Computed values

Formula, Space group, System, Method, Remark, Result
AuCu3In(001) surface, Imma, 6.4 Å thick layer, optPBE-vdW, -, density of states within about 0.2 eV of the Fermi level 0.301 states/eV per atom
TaRhCoZn(100) surface, I-4m2, 6.0 Å thick layer, DFT (LDA), -, density of states within about 0.2 eV of the Fermi level 0.939 states/eV per atom
Sc2ZrGa2, P4/mbm, "(101) surface, 12.3 Å film", hybrid DFT (HSE06), "doubtful: the cells may differ in a second way, such as a distortion that only some of them made, so their differences needn't come from the stated change", density of states within about 0.2 eV of the Fermi level 0.707 states/eV per atom
La2Pt2Au, P4/mbm, -, DFT (PBEsol), doubtful, density of states within about 0.2 eV of the Fermi level 0.508 states/eV per atom
FeIr2Ni8(110) surface, C2/m, 10.3 Å thick layer, DFT (PBEsol), -, density of states within about 0.2 eV of the Fermi level 1.486 states/eV per atom; spin polarisation near the Fermi level -26.27 %; largest spin moment on one atom 2.934 μB
ErCuPb, P63mc, -, DFT (PBEsol), -, density of states within about 0.2 eV of the Fermi level 2.681 states/eV per atom; spin polarisation near the Fermi level -88.83 %; largest spin moment on one atom 2.546 μB
Y2Pt4InAl, P-3m1, "(10-10) surface, 7.7 Å film", hybrid DFT (HSE06), doubtful, density of states within about 0.2 eV of the Fermi level 0.381 states/eV per atom
Ti3AgTe6, R-3, "(10-10) surface, 7.6 Å film", DFT (PBEsol), -, density of states within about 0.2 eV of the Fermi level 0.707 states/eV per atom
Cu3Sn(111) surface, Pm-3m, 11.0 Å thick layer, DFT (PBEsol), doubtful, density of states within about 0.2 eV of the Fermi level 0.346 states/eV per atom
Fe3Ni(0001) surface, R-3m, 4.0 Å thick layer, HISS, -, density of states within about 0.2 eV of the Fermi level 0.232 states/eV per atom; spin polarisation near the Fermi level -14.47 %; largest spin moment on one atom 3.306 μB
HfZrCN(100) surface, I-4m2, 6.9 Å thick layer, DFT (LDA), doubtful, density of states within about 0.2 eV of the Fermi level 0.275 states/eV per atom
ZrSnSe4, C2/m, "sheet, 1 ML", r²SCAN+D3(BJ), -, density of states within about 0.2 eV of the Fermi level 0.141 states/eV per atom
HfGaAl(001) surface, P4/nmm, 20.9 Å thick layer, DFT (PBEsol), -, density of states within about 0.2 eV of the Fermi level 0.468 states/eV per atom
Pt4AuCu(110) surface, P4/mmm, 7.8 Å thick layer, DFT (PBEsol), -, density of states within about 0.2 eV of the Fermi level 1.219 states/eV per atom
Nb2Rh, I4/mcm, -, DFT (PBEsol), -, density of states within about 0.2 eV of the Fermi level 0.806 states/eV per atom; shear modulus (Hill average) 66.86 GPa; Young's modulus (Hill average) 182.1 GPa; elastic constant C11 315.7 GPa; elastic constant C12 180.5 GPa; elastic constant C13 151.3 GPa
NbCu2, I4/mmm, -, DFT (PBEsol), -, density of states within about 0.2 eV of the Fermi level 0.710 states/eV per atom; mean Fermi velocity 5.691 10⁵ m/s